Simulation summary

the gas-phase dissociation IrF → Ir + F by CCSD(T)//ωB97X-D3(BJ) (remark: not checked against measurements; includes a large, rough spin-orbit shift) => bond dissociation energy at 0 K 4.02 eV
gas-phase dissociation Hf(EtCp)(NMe2)2 → Hf(EtCp)(NMe2) + NMe2 by r2SCAN-D4//ωB97X-D3(BJ) (remark: not checked against measurements) => bond dissociation energy at 0 K 3.94 eV
the gas-phase dissociation GaF2(NH2) → GaF2 + NH2 by r2SCAN-D4//ωB97X-D3(BJ) (remark: not checked against measurements) => bond dissociation energy at 0 K 3.48 eV
loss of CF3 from C2F5CN to give CF2CN in the gas phase, parent molecule: pentafluoropropionitrile by PBE0-D3(BJ)//ωB97X-D3(BJ) (remark: not checked against measurements) => bond dissociation energy at 0 K 3.39 eV
gas-phase dissociation SiMe3(Me-amd) → SiMe2(Me-amd) + CH3, Me-amd: N,N'-dimethylacetamidinato by PBE0-D3(BJ)//ωB97X-D3(BJ) (remark: not checked against measurements) => bond dissociation energy at 0 K 3.41 eV
vapor-phase elimination of atomic Br from SnBrI2 to give SnI2 by ωB97M-V//ωB97X-D3(BJ) (remark: not checked against measurements) => bond dissociation energy at 0 K 1.55 eV
the gas-phase dissociation GeHMeCl → GeMeCl + H by PBE0-D3(BJ)//ωB97X-D3(BJ) (remark: not checked against measurements) => bond dissociation energy at 0 K 1.84 eV
loss of CH3 from CF3CF2CH3 to give C2F5 in the gas phase, parent molecule: 1,1,1,2,2-pentafluoropropane by PBE0-D3(BJ)//ωB97X-D3(BJ) (remark: not checked against measurements) => bond dissociation energy at 0 K 4.07 eV
gas-phase dissociation TiCpH → TiCp + H by B2GP-PLYP-D3(BJ)//ωB97X-D3(BJ) (remark: not checked against measurements; a ground state's spin is unsure) => bond dissociation energy at 0 K 3.10 eV
gas-phase dissociation 4-NCC6H4NH2 → C7H4N (SMILES N#Cc1cc[c]cc1) + NH2, parent molecule: 4-aminobenzonitrile by PBE0-D3(BJ)//ωB97X-D3(BJ) (remark: not checked against measurements) => bond dissociation energy at 0 K 4.53 eV
vapor-phase elimination of atomic Br from WCl3Br to give WCl3 by CCSD(T)//ωB97X-D3(BJ) (remark: not checked against measurements) => bond dissociation energy at 0 K 3.13 eV
gas-phase dissociation InH2(NEtMe) → InH(NEtMe) + H by CCSD(T)//ωB97X-D3(BJ) (remark: not checked against measurements) => bond dissociation energy at 0 K 3.05 eV